Simulation summary

- clean GaN(10-10) surface, N atom (in H3N2; bonded to 2 H and N, and to Ga of the surface; donating an H bond to N) of the adsorbed product of the step N2H4 → NHNH2* + H* (N2H4 dissociates at a bond to H), θ = 1.01 nm⁻²: r2SCAN+rVV10 (remark: the product may have lower forms) shortest N–H bond 1.02 angstrom, d_max(N–H) 1.03 angstrom, interatomic distance between bonded N atoms 1.47 angstrom, length of the N-Ga bond to the substrate 2.09 angstrom, hydrogen-bond distance from the donated H to the N acceptor 2.26 angstrom, z − z(top heavy atom of the adsorbate-free surface) 1.7 angstrom